Computed values

DFT-LDA run on Ti2Te3Se3 (space group Pm) (remark: doubtful: it includes the strain energy of another functional's geometry) finished: ΔH_mix relative to TiSe3 (P21/m) and TiTe3 (P21/m) = -1.907 meV per atom